{"formula": "osmium", "sg": "#194", "case": "freestanding 1.1-nm-thick (11-20)-oriented thin film, thickness 8 ML, temperature 300 K, current direction [1-100]", "xc": "r²SCAN", "remark": "not checked against measurements; the relaxation wasn't fully converged; magnetic here, unlike the bulk, perhaps spuriously; functionals differ widely on its moments", "ballistic conductance per width G/W at -0.2 eV relative to the Fermi level [G₀/nm]": 9.18, "ballistic conductance per width G/W at -0.1 eV relative to the Fermi level [G₀/nm]": 9.90, "ballistic conductance per width G/W at +0.1 eV relative to the Fermi level [G₀/nm]": 9.08, "ballistic conductance per width G/W at +0.2 eV relative to the Fermi level [G₀/nm]": 9.18}